crystal, system, method, remark, result
reaction HMe-amd* → Me-amd* + H* on Ni/Si-terminated NiSi(111), "HMe-amd: N,N'-dimethylacetamidine, Me-amd: N,N'-dimethylacetamidinate", optB88-vdW//rev-vdW-DF2, the same calculation in rev-vdW-DF2 missed its lab check, activation barrier from the adsorbed reactant 0.79 eV; energy of the transition state relative to the gas-phase reactant -1.69 eV
the reaction cyclo[C(CH2CH3)CH2CHCHCHCH]* → PhEt* + H* on Mo(321), PhEt: ethylbenzene, optB88-vdW//rev-vdW-DF2, the same calculation in rev-vdW-DF2 missed its lab check, activation barrier from the adsorbed reactant 0.25 eV
"loss of one H atom from adsorbed CHCH₂CH₂C to the Ir(211) surface, leaving CCH₂CH₂C* and H*", -, optB88-vdW//rev-vdW-DF2, the same calculation in rev-vdW-DF2 missed its lab check, activation barrier from the adsorbed reactant 0.39 eV
CH₃C(CH₂)C(CH₂)CH₂(ads) → CH₃C(CH)C(CH₂)CH₂(ads) + H(ads) on Al-terminated RuAl(100), -, r2SCAN+rVV10//rev-vdW-DF2, the same calculation in rev-vdW-DF2 missed its lab check, activation barrier from the adsorbed reactant 1.22 eV
the reaction SiBr3CH3* → SiBr3* + CH3* on Si-terminated C54-TiSi2(111), -, rev-vdW-DF2, this method missed its lab check, activation barrier from the adsorbed reactant 1.93 eV; energy of the transition state relative to the gas-phase reactant 1.46 eV
the reaction AlHCl2* → AlHCl* + Cl* on Ru(0001), -, RPBE//rev-vdW-DF2, the saddle is mainly another motion than the bond's breaking, activation barrier from the adsorbed reactant 0.11 eV; energy of the transition state relative to the gas-phase reactant -1.93 eV
AlH(CH₃)₂Cl* → AlH(CH₃)₂* + Cl* on the Al-terminated θ-CuAl₂(001) surface, -, r2SCAN+rVV10//rev-vdW-DF2, the same calculation in rev-vdW-DF2 missed its lab check; an adsorbate has partly split, activation barrier from the adsorbed reactant 0.15 eV
the reaction Mo(CH3NCH2)* → Mo* + CH3NCH2* on Si-terminated hexagonal MoSi2(10-11), -, rev-vdW-DF2, this method missed its lab check; the surface itself rearranges, activation barrier from the adsorbed reactant 1.06 eV
"loss of one H atom from adsorbed CH₃CH(CH₂)OH to the Rh(111) surface, leaving CH₃C(CH₂)OH* and H*", -, rev-vdW-DF2, this method missed its lab check, activation barrier from the adsorbed reactant 0.55 eV